Computed values

formula & case & theory & remark & result \\
\hline
SiO2(101) (α-cristobalite, 4.9 surface Cl/nm²) & bis(cyclopentadienyl)ruthenium adsorbed, simulation cell cross-section 1.63 nm² & r2SCAN+rVV10 & - & shift in the slab cell's dipole moment caused by adsorption (positive end towards vacuum counted as positive) 0.06 e Å; ΔZPE for adsorption 0.02 eV; harmonic ΔS of adsorption at 250 °C and 1 bar -159 J/(mol K) \\
bare noncrystalline HfO2 & reaction Mo(CO)6 → MoC6O6* (in which its C bonds to the surface's O), 1.19 nm² surface unit cell, gas-phase pressure of 10 Pa & transition-state theory on ωB97M-V//r2SCAN+rVV10 & r2SCAN+rVV10 missed its lab check on sticking probabilities; one patch of a glass that a learned potential made; the product can fall back, so it assumes a further step that takes 1 s & base-10 logarithm of the per-site net rate in s⁻¹ at 150 °C, assuming no competing reactions -1.2; base-10 logarithm of the per-site net rate in s⁻¹ at 250 °C, assuming no competing reactions -3.7; base-10 logarithm of the per-site net rate in s⁻¹ at 350 °C, assuming no competing reactions -5.5; base-10 logarithm of the per-site net rate in s⁻¹ at 450 °C, assuming no competing reactions -6.7 \\
bare TiN(100) & reaction MoCl5 → MoCl4* + Cl* at a full inhibitor layer of acetone (bound by acetone → C3H5O* + ½ H2; 3.4 per nm²), less one molecule per cell,, 1.78 nm² cell, gas at 10 Pa & transition-state theory on optB88-vdW//r2SCAN+rVV10 & not checked against measurements; from a constrained structure, not a true saddle; with estimated vibrations & Arrhenius E_a of the reaction from the adsorbed state at 400 °C 0.94 eV; decadic logarithm of the rate coefficient in s⁻¹ for reaction out of the adsorbed state at 400 °C 6.2; log k_b (base 10, backward reaction, s⁻¹) at 400 °C 11.2; log₁₀ of the forward reaction rate per surface site (s⁻¹) at 400 °C, back reaction ignored 4.1 \\
bare W(110) surface & pentakis(dimethylamido)tantalum adsorbed on a full inhibitor layer of aniline (bound by aniline → C6H6N* + ½ H2; 2.7 per nm²), simulation cell cross-section 1.48 nm² & r2SCAN+rVV10 & - & closest H···C contact, H of the molecule to C of an inhibitor 2.64 angstrom; Δz of the precursor's Ta from the undisturbed layer's top heavy atom, positive above it 1.9 angstrom; q_Bader of the adsorbed molecule -0.01 e \\
bare Ru(0001) surface & reaction Ru(EtCp)2 → C14H17Ru* + H* (by C-H scission; Ru(EtCp)2 = bis(ethylcyclopentadienyl)ruthenium) at a full inhibitor layer of (3-aminopropyl)triethoxysilane (bound by APTES → SiC9H22NO3* + ½ H2; 1.3 per nm²), less one molecule per cell,, simulation cell cross-section 1.57 nm² & r2SCAN+rVV10 & - & reacting C···H separation at the transition state 1.49 angstrom; reacting H···Ru separation at the transition state 1.69 angstrom; reacting C···Ru separation at the transition state 2.10 angstrom \\